Cs3TaO8 (I-42m) was studied in r²SCAN, where its ΔE<sub>f</sub> equals -1.61 eV per atom.
mercury cadmium sulfide (HgCd<sub>3</sub>S<sub>4</sub>) (P3m1) was studied in GGA-PBE, where its ΔE<sub>f</sub> equals -0.51 eV per atom.
SnSi2O6 (C2) was studied in r²SCAN (remark: doubtful: it includes the strain energy of another functional's geometry), where its ΔE<sub>f</sub> equals -2.53 eV per atom.
Within LDA, scandium lanthanum indium oxide (ScLa<sub>2</sub>InO<sub>6</sub>) (R3) is found to have a ΔE<sub>f</sub> of -3.28 eV per atom.
Within AM05, zirconium titanium hydride (ZrTiH<sub>2</sub>) (Pmmm) is found to have a ΔE<sub>f</sub> of -0.45 eV per atom.
Within SevenNet-0 (machine-learned potential), TiSn<sub>2</sub>S<sub>3</sub>Se<sub>3</sub> (P3m1) (remark: doubtful: it includes the strain energy of another functional's geometry) is found to have a ΔE<sub>f</sub> of -0.60 eV per atom.
cerium platinum silicide (CePt<sub>2</sub>Si<sub>2</sub>) (P4/nmm) was studied in MACE-MPA-0 (machine-learned potential), where its ΔE<sub>f</sub> equals -1.10 eV per atom.
Within PET-MAD-S 1.6 (machine-learned potential), LuTe (P63/mmc) (remark: doubtful: it relaxed to a cell whose proportions differ from the given one's by over 8%) is found to have a ΔE<sub>f</sub> of -1.30 eV per atom.
Within PET-MAD-S 1.6 (machine-learned potential), gold aluminum chloride (AuAlCl<sub>4</sub>) (R-3m) (remark: doubtful: it includes the strain energy of another functional's geometry) is found to have a ΔE<sub>f</sub> of -0.62 eV per atom.
cobalt palladium antimonide (Co<sub>2</sub>Pd<sub>3</sub>Sb<sub>2</sub>) (Ibam) was studied in GGA-PBE, where its ΔE<sub>f</sub> equals -0.18 eV per atom.
Lu2AsBi (R-3m) was studied in PBE+D3, where its ΔE<sub>f</sub> equals -1.13 eV per atom.
copper cadmium tin oxide (Cu<sub>2</sub>CdSnO<sub>4</sub>) (P4mm) was studied in rev-vdW-DF2, where its ΔE<sub>f</sub> equals -0.79 eV per atom.